| Crystal | System | Theory | Remark | ⟨ICOHP⟩ of S–Ru bonds, added S bound to 5 Ru [eV] | Mean sulfur–ruthenium bond order (ICOBI) for added sulfur bound to 5 Ru |
|---|---|---|---|---|---|
| initially clean RuAl(110) after adsorption of 16.0 S atoms per nm² | 1.00 nm² surface cell | r2SCAN+rVV10 | a rebuilt layer, which a real surface needn't reach; from a provisional projection; r2SCAN+rVV10's magnetism here may be an artefact | -2.54 | 0.38 |